Computed values

1L-WSe2 in contact with Ga(010); r²SCAN+rVV10 with HSE06 band edges (remark: this method failed a lab check: a barrier's change between two contacts, against spectra); E_c − E_F at the interface 0.817 eV; E_F − E_v at the interface 0.932 eV
1L-PtTe2 in contact with HfSiS; r²SCAN+rVV10 with HSE06 band edges (remark: this method failed a lab check: a barrier's change between two contacts, against spectra); E_c − E_F at the interface 0.820 eV
hexagonal BeO(10-10) contacted by fcc Au(110); r²SCAN+rVV10 with HSE06 band edges (remark: this method failed a lab check: a barrier's change between two metals on one substrate); E_c − E_F at the interface 5.49 eV; E_F − E_v at the interface 4.11 eV
Ti–AlAs(001) interface; r²SCAN with HSE06 band edges (remark: this method failed a lab check: a barrier's change between two contacts on one III–V crystal; this method failed a lab check: a barrier's change between two nitrides or other such compounds on Si or Ge); E_c − E_F at the interface 0.765 eV; E_F − E_v at the interface 1.23 eV
Cu–AlSb(001) interface; r²SCAN with HSE06 band edges (remark: this method failed a lab check: a barrier's change between two contacts on one III–V crystal; this method failed a lab check: a barrier's change between two nitrides or other such compounds on Si or Ge); E_c − E_F at the interface 0.924 eV; E_F − E_v at the interface 0.647 eV [experiment: Cu on AlSb: Schottky barrier for holes = 0.44 eV (p-type)]
TaSi2 on BP(110); r²SCAN with HSE06 band edges (remark: this method failed a lab check: a barrier's change between two contacts on one III–V crystal; this method failed a lab check: a barrier's change between two nitrides or other such compounds on Si or Ge); E_c − E_F at the interface 1.36 eV; E_F − E_v at the interface 0.590 eV
trirutile ZnSb2O6(100) contacted by bcc Na(100); r²SCAN+rVV10 with HSE06 band edges (remark: this method failed a lab check: a barrier's change between two metals on one substrate); E_c − E_F at the interface -0.426 eV; E_F − E_v at the interface 3.24 eV
rhombohedral MgTiO3(0001) contacted by fcc Pt(111), lattice match 3; r²SCAN+rVV10 with HSE06 band edges (remark: this method failed a lab check: a barrier's change between two metals on one substrate); E_c − E_F at the interface 2.78 eV; E_F − E_v at the interface 2.48 eV
rock-salt MgO(100) contacted by L12 CuAu3(100); r²SCAN+rVV10 with HSE06 band edges (remark: this method failed a lab check: a barrier's change between two metals on one substrate); E_c − E_F at the interface 3.64 eV; E_F − E_v at the interface 3.05 eV
cubic BaSnO3(100) contacted by α-Pt2Si(112); r²SCAN+rVV10 with HSE06 band edges (remark: this method failed a lab check: a barrier's change between two metals on one substrate); E_c − E_F at the interface 0.222 eV; E_F − E_v at the interface 2.36 eV
cubic BaF2(111) contacted by marcasite-type CuSe2(010); r²SCAN+rVV10 with HSE06 band edges (remark: this method failed a lab check: a barrier's change between two metals on one substrate); E_c − E_F at the interface 4.82 eV; E_F − E_v at the interface 4.01 eV
C49-TiSi2–CdSe(10-10) interface; r²SCAN with HSE06 band edges (remark: this method failed a lab check: a barrier's change between two contacts on one III–V crystal; this method failed a lab check: a barrier's change between two nitrides or other such compounds on Si or Ge); E_c − E_F at the interface -0.0433 eV; E_F − E_v at the interface 1.46 eV
Co2Si–AlGaSb2(110) interface; r²SCAN with HSE06 band edges (remark: this method failed a lab check: a barrier's change between two contacts on one III–V crystal; this method failed a lab check: a barrier's change between two nitrides or other such compounds on Si or Ge); E_c − E_F at the interface 0.217 eV; E_F − E_v at the interface 0.631 eV
Yb on BP(001); r²SCAN with HSE06 band edges (remark: this method failed a lab check: a barrier's change between two contacts on one III–V crystal; this method failed a lab check: a barrier's change between two nitrides or other such compounds on Si or Ge); E_c − E_F at the interface 0.770 eV; E_F − E_v at the interface 1.18 eV
1L-PtSe2 in contact with Re(0001); r²SCAN+rVV10 with HSE06 band edges (remark: this method failed a lab check: a barrier's change between two contacts, against spectra); E_c − E_F at the interface 1.02 eV; E_F − E_v at the interface 0.718 eV
Sr–SiGe(110) interface; r²SCAN with HSE06 band edges; E_c − E_F at the interface 0.674 eV; E_F − E_v at the interface 0.360 eV
P-3m1 Ta2C(10-10) on Pnma SrCaGe(100); r²SCAN+rVV10 with HSE06 band edges (remark: this method failed a lab check: a barrier's change between two metals on one substrate); E_c − E_F at the interface 0.280 eV; E_F − E_v at the interface 0.577 eV
1L-PtSe2 in contact with Cu(110); r²SCAN+rVV10 with HSE06 band edges (remark: this method failed a lab check: a barrier's change between two contacts, against spectra); E_c − E_F at the interface 0.880 eV; E_F − E_v at the interface 0.861 eV
Ti5Si3–Si(001) interface; r²SCAN with HSE06 band edges (remark: this method failed a lab check: a barrier's change between two nitrides or other such compounds on Si or Ge); E_c − E_F at the interface 0.264 eV; E_F − E_v at the interface 0.855 eV
Fd-3m TiW(111) [bcc (111)] on Fm-3m CdF2(111); r²SCAN+rVV10 with HSE06 band edges (remark: this method failed a lab check: a barrier's change between two metals on one substrate); E_c − E_F at the interface 0.437 eV; E_F − E_v at the interface 4.79 eV
1L-antimonene in contact with Ti3C2Cl2; r²SCAN+rVV10 with HSE06 band edges (remark: this method failed a lab check: a barrier's change between two contacts, against spectra); E_c − E_F at the interface 1.16 eV; E_F − E_v at the interface 0.305 eV
β-BeO2H2(101) contacted by tetragonal Pt3Ge(101); r²SCAN+rVV10 with HSE06 band edges (remark: this method failed a lab check: a barrier's change between two metals on one substrate); E_c − E_F at the interface 3.37 eV; E_F − E_v at the interface 4.23 eV
tetragonal AlGaAs2(100) [zincblende (110)] contacted by hexagonal Ti(10-11); r²SCAN+rVV10 with HSE06 band edges (remark: this method failed a lab check: a barrier's change between two metals on one substrate); E_c − E_F at the interface 0.712 eV; E_F − E_v at the interface 1.04 eV
1L-Sb2Te3 in contact with Tl(10-10); r²SCAN+rVV10 with HSE06 band edges (remark: this method failed a lab check: a barrier's change between two contacts, against spectra); E_c − E_F at the interface -0.294 eV; E_F − E_v at the interface 1.03 eV
monoclinic Ga4GeO8(001) contacted by cubic TiN(100), lattice match 2; r²SCAN+rVV10 with HSE06 band edges (remark: this method failed a lab check: a barrier's change between two metals on one substrate); E_c − E_F at the interface -0.188 eV; E_F − E_v at the interface 4.44 eV
Pnma Co2Si(100) on I-42d CuAlTe2(110); r²SCAN+rVV10 with HSE06 band edges (remark: this method failed a lab check: a barrier's change between two metals on one substrate); E_c − E_F at the interface 1.63 eV; E_F − E_v at the interface 0.482 eV
Er–ZnTe(001) interface; r²SCAN with HSE06 band edges (remark: this method failed a lab check: a barrier's change between two contacts on one III–V crystal; this method failed a lab check: a barrier's change between two nitrides or other such compounds on Si or Ge; 4f levels left out); E_c − E_F at the interface 0.771 eV; E_F − E_v at the interface 1.19 eV
V(110) in contact with YAlO3(001); r²SCAN+rVV10 with HSE06 band edges; E_c − E_F at the interface 2.54 eV
Ni(001) on TiO2(101) (rutile structure); r²SCAN+rVV10 with HSE06 band edges; E_c − E_F at the interface 0.623 eV [experiment: Ni on TiO2 (rutile): Schottky barrier for electrons = 1.1 eV (film, 298 K, effective barrier, thermally grown oxide on Ti, current-voltage)]
Fd-3m TiW(100) [bcc (100)] on P42/mnm MgF2(110), fit 4; r²SCAN+rVV10 with HSE06 band edges (remark: this method failed a lab check: a barrier's change between two metals on one substrate); E_c − E_F at the interface 2.17 eV; E_F − E_v at the interface 7.47 eV
TiN(001) on NaTaO3(001) (orthorhombic perovskite structure); r²SCAN+rVV10 with HSE06 band edges; E_c − E_F at the interface 0.0884 eV
Pd(111) on Al2O3(01−12) (corundum structure); r²SCAN+rVV10 with HSE06 band edges; E_c − E_F at the interface 4.61 eV